First-principles data

Calculations on the (112) surface of MnB (I41/amd) with DFT (r2SCAN) yield a work function of 4.84 eV.
Calculations on the interface between WSi2 and CdTe(110) with r2SCAN with HSE06 band edges (remark: this method failed a lab check: a barrier's change between two contacts on one III–V crystal; this method failed a lab check: a barrier's change between two nitrides or other such compounds on Si or Ge) yield an n-type Schottky barrier height of 0.314 eV and a p-type Schottky barrier height of 0.929 eV.
With r2SCAN+rVV10, we obtain for I4/mcm Mo2B(001) on F-43m BeS(100) (remark: this method failed a lab check: work of separation) an ideal work of separation of 2.18 J/m².
Calculations on an Al2O3(0001) [R-3c]/SiC2N4(111) [Pn-3m] junction with r2SCAN+rVV10 yield a shortest film–substrate distance of 1.63 angstrom.
With r2SCAN+rVV10, we obtain for a KZnF3(110) [Pm-3m]/CdS(110) [F-43m] junction an ideal work of separation of 0.871 J/m², a shortest film–substrate distance of 2.44 angstrom and an interface dipole potential step ΔV of -0.123 eV.
With r2SCAN+rVV10, we obtain for a PtSe2/MoS2 heterobilayer an interlayer adhesion energy of 16.0 meV/Å^2, an interlayer distance of 3.45 angstrom and a potential step due to the interface dipole of -0.0319 eV.
With DFT (r2SCAN), we obtain for Ta2WZn (Fm-3m, #225) a net magnetization of 0.00 Bohr magnetons per atom.
Calculations on anti-CdI2-type Ta2C (partner: sapphire(0001)) with DFT (r2SCAN) yield a r2SCAN-calculated adhesion work of the interface with (0001) sapphire of 1.05 J/m², a wetting ratio on sapphire(0001) (r2SCAN) of 0.17 and an interfacial energy with sapphire(0001) (r2SCAN) of 3.96 J/m².
Calculations on LiF(100) [Fm-3m] deposited on Cs2HgO2(001) [I4/mmm], fit 2 with r2SCAN+rVV10 with HSE06 band edges yield a valence band offset ΔE_v (positive if lower in Cs2HgO2) of -5.35 eV and a conduction band offset ΔE_c (positive if lower in Cs2HgO2) of 3.09 eV.
Calculations on an YScO3(100) [Pnma]/SiC(110) [F-43m] junction with r2SCAN+rVV10 yield an ideal work of separation of 2.90 J/m², a shortest film–substrate distance of 1.69 angstrom and an interface dipole potential step ΔV of -2.35 eV.
With r2SCAN+rVV10, we obtain for WSi2(110)/1L-WSe2 an unrelaxed W_sep of 0.652 J/m², an interlayer distance of 2.92 angstrom, a contact work function of 4.32 eV and a shift of the vacuum level caused by the 2D overlayer of -0.194 eV.
Calculations on the interface between TiAl and GaAs(100) with DFT (r2SCAN) yield an interface energy per unit area of 0.581 J/m².
With DFT (r2SCAN), we obtain for NaSi2N3 (P31) a computed smallest direct band-gap energy E_g,dir of 3.64 eV.
Calculations on BeZnGa4SnGeP8 (P-42_1m, #113) with G₀W₀@r2SCAN (with r2SCAN's spin-orbit coupling added) yield a computed direct QP gap (G₀W₀+SOC) of 1.84 eV and a computed E_g,dir − E_g (G0W0+SOC) of 0.00 eV.
With r2SCAN+rVV10, we obtain for a Ti2AlN(0001) [P6_3/mmc]/ZrTe2(0001) [P-3m1] junction an ideal work of separation of 1.90 J/m², a shortest film–substrate distance of 2.66 angstrom and a junction contact potential of -0.110 eV.
With r2SCAN+rVV10 with HSE06 band edges, we obtain for SiO2(10-10) [P3_221] deposited on BiGaO3(100) [Pcca], fit 2 a valence band offset ΔE_v (positive if lower in BiGaO3) of -1.72 eV and a conduction band offset ΔE_c (positive if lower in BiGaO3) of 3.21 eV.
With r2SCAN+rVV10, we obtain for P21/m Ta2Se3(10-1) on Pmc21 AlGaN2(010) [wurtzite (10-10)] (remark: this method failed a lab check: work of separation) an ideal work of separation of 0.531 J/m².
Calculations on ordered NaMg0.75Cd0.25ZnAlS4 (I-4, #82) with DFT (r2SCAN) yield a volume per atom of 22.0 Å^3/atom.
With r2SCAN+rVV10, we obtain for Fm-3m RbF(100) on R-3m SrCN2(11-20) an ideal work of separation of 0.507 J/m², a shortest film–substrate distance of 2.43 angstrom and an interface dipole potential step ΔV of -1.17 eV.
Calculations on a LaInO3(100) [Pnma]/BaSrTi2O6(100) [I4mm] [perovskite (110)] junction with r2SCAN+rVV10 yield an ideal work of separation of 2.66 J/m², a shortest film–substrate distance of 1.99 angstrom and an interface dipole potential step ΔV of -0.332 eV.
Calculations on a Cu2SiS3(010) [Cc]/GeS(001) [Pnma] junction with r2SCAN+rVV10 yield an ideal work of separation of 0.433 J/m², a shortest film–substrate distance of 2.19 angstrom and an interface dipole potential step ΔV of 0.245 eV.
Calculations on SrN6(011) [Fddd] deposited on CuGaSe2(101) [I-42d], fit 2 with r2SCAN+rVV10 with HSE06 band edges yield a valence band offset ΔE_v (positive if lower in CuGaSe2) of -2.35 eV and a conduction band offset ΔE_c (positive if lower in CuGaSe2) of 1.20 eV.
With r2SCAN+rVV10, we obtain for an In(101) [I4/mmm]/CuAlS2(101) [I-42d] junction a shortest film–substrate distance of 2.61 angstrom and an interface dipole potential step ΔV of -0.557 eV.
With r2SCAN+rVV10 with HSE06 band edges, we obtain for CoGa(111) [Pm-3m] on top of Al2O3(0001) [R-3c] (remark: this method failed a lab check: a barrier's change between two metals on one substrate) an n-type Schottky barrier height of 4.73 eV and a p-type Schottky barrier height of 3.46 eV.